First-principles data

Task: estimate the r2SCAN result for Ca₉Pd (Cmcm).
Answer: width of the clear window above the lowest plasmon 0.00 eV, width of the hyperbolic range of photon energy 0.00 eV, chroma C* 11, lightness L* 89, redness a* -3 and yellowness b* 11

Experimentally, VO2 (P21/c) has a work function of 4.81 eV.
Task: estimate the r2SCAN result for the (100) surface of VO₂ (I-4m2).
Answer: work function 5.6 eV

Q: What does Boltzmann equation in PET-MAD, on a structure that the potential relaxed and DFT didn't give for MgZnSe2 (P-4m2) (temperature: 300)?
A: The mean lattice thermal conductivity at 300 K by the Boltzmann equation in a learned potential is 17.23 W/(m K), the lattice thermal conductivity in its best direction at 300 K by the Boltzmann equation in a learned potential is 17.95 W/(m K), the lattice thermal conductivity in its worst direction at 300 K by the Boltzmann equation in a learned potential is 15.79 W/(m K), the ratio of the best direction's lattice thermal conductivity to the worst's at 300 K by the Boltzmann equation in a learned potential is 1.14, the mean lattice thermal conductivity with one isotope of each element at 300 K by the Boltzmann equation in a learned potential is 18.51 W/(m K) and the mean width of the phonons, as a share of their frequency, at 300 K by the Boltzmann equation in a learned potential is 0.66 %.

Task: estimate the DD-RSH-CAM with spin-orbit coupling result for Zn₄Sn₃O₁₀ (Pmn2₁).
Answer: calculated excess of the least direct gap over the band gap by DD-RSH-CAM 0.00 eV

Task: estimate the r2SCAN+U+rVV10 result for CuTeBrCl4 (C2).
Answer: formation energy -0.6 eV/atom

Task: estimate the HSE06 with spin-orbit coupling result for Sr₂Pb (Pnma).
Answer: band gap by HSE06 with spin-orbit coupling 0.06 eV, inversion energy by HSE06 (negative if inverted) 0.12 eV and topological band gap by HSE06 0.00 eV

Task: estimate the HSE06 result for CaAl2SiS6 (P4/ncc).
Answer: frequency of the strongest Raman line in HSE06 407 cm⁻¹, scattering efficiency of the strongest Raman line above 50 cm⁻¹ in HSE06 432.9 10⁻⁹ per cm and steradian, scattering efficiency of all the Raman lines above 50 cm⁻¹, longitudinal ones aside, in HSE06 1126.3 10⁻⁹ per cm and steradian, share of the strongest Raman line in the spectrum's area, in HSE06 38 % and highest vibration at Γ, without the longitudinal shift, in HSE06 595 cm⁻¹

Q: What does HSE06 give for Cd₂Sc₃SbS₈ (R-3m)?
A: The net magnetic moment is 0.0 μB/atom.